compound & symmetry & case & functional & result \\
\hline
Fe3SnGe & R-3m & spins 120° order & PBEsol & mean nearest-neighbour distance 2.508 Å \\
cubic Ir2 Mn1 Sn1 & Fm-3m, no. 225 & lattice parameters set to MnIr2Ga values & PBEsol & mean nearest-neighbour distance 2.603 Å; average distance from the Sn site to its 8 nearest neighbors 2.603 Å \\